compound & symmetry & case & theory & remark & result \\
\hline
CuAu-type InGaAs2 & - & C–Te complex (C_As–Te_As), In and Ga in alternate (001) planes (the real alloy is mostly random), charge 0, Cs symmetry, local vibrational mode: the 3rd highest of 3 & PBEsol at r2SCAN's lattice & - & harmonic mode frequency ω (64-site supercell, Brillouin zone sampled at one point) 496 1/cm \\
α-Al2O3 & R-3c & Cu on Al's site, net spin 2 μB at charge 0 and 1 μB at charge -1 & HISS & such values missed their lab check & vertical optical emission energy, conduction band to defect, charge 0 before capture 5.38 eV; vertical electron photoionization energy of the defect in charge state -1 7.86 eV; vertical transition energy for radiative hole capture, initial charge state -1 1.58 eV; E_opt (vertical), hole photoionization to the valence band from charge 0 4.07 eV \\